Calculated properties

Formula	Space group	Method	Density of states within about 0.2 eV of the Fermi energy [states/eV per atom]
Ba3Zn2Pb2Si2	Cm	HSE	0.158